Simulation summary

Crystal	Case	Theory	Remark	Result
amorphous SiBCN with 8% H (modelled as Si28B24N54C8H10)	reaction Si-C + CH3OH → Si-OCH3 + H-C of one molecule with one Si-C bond, at one 1.93 Å bond picked for a low transition state, with the attacked Si bonded to 3 N and 1 C, and the leaving C to 2 B and 2 Si at angles of 95°, 112° and 129° to the bond	r²SCAN+rVV10	this method missed its lab check on reaction energies; the glass is a bond-switching model; other bonds change too; this glass's gap and easiest reactions may be those of defects	ΔEr with respect to the isolated gas molecule and the empty glass host (exothermic if < 0) -0.41 eV
reaction MoCp2* + H* → Mo(Cp)* + CpH* on Si-terminated Mo5Si3(110)	-	optB88-vdW//rev-vdW-DF2	this method puts whole depositions too far uphill	reaction energy relative to isolated adsorbed species, without coadsorbate interactions -0.81 eV
reaction TiCp2(NH)* → TiCp(NH)* + (Cp)* on N/Ti-terminated TiN(100)	-	r²SCAN+rVV10//rev-vdW-DF2	this method puts whole depositions too far uphill	reaction energy relative to isolated adsorbed species, without coadsorbate interactions 0.08 eV
adsorbed CH3CNC(CH2)CH2 → adsorbed CH3CNC(CH)CH2 + adsorbed H on θ-CuAl2(101) with Al/Cu termination	-	r²SCAN+rVV10//rev-vdW-DF2	not checked against measurements	reaction energy relative to isolated adsorbed species, without coadsorbate interactions 0.55 eV